First-principles data

hexagonal-diamond germanium(20-21) / r2SCAN / work function: 4.61 eV [experimental value: Ge (Fd-3m): work function = 4.62 eV (photoelectric threshold)]
TlNb8P4Se8 [P-6m2], (0001) surface / r2SCAN+rVV10 / work function: 4.47 eV
Ca2Zr4C3O3 [P21/m], (001) surface / r2SCAN / work function: 2.36 eV
half-Heusler TiFeSb(210) / r2SCAN / work function: 3.90 eV
Ni2PtIrO8(100) [Cmm2] / r2SCAN / work function: 6.90 eV
Zr6Pd7Sn10(100) [C222] / r2SCAN / work function: 4.84 eV
Mg3GeN(111) [Pm-3m] / r2SCAN / work function: 4.25 eV
TiPt2Cd(112) [I4/mmm] / r2SCAN / work function: 4.39 eV
Ti2W(0001) [P-3m1] / r2SCAN / work function: 3.37 eV
Pt4Cu2ZnAl(113) [P4/mmm] / r2SCAN / work function: 4.93 eV
LaPtHg6(010) [Cmmm] / r2SCAN / work function: 4.16 eV
ZrRh2Bi(101) [I4/mmm] / PBEsol / work function: 3.68 eV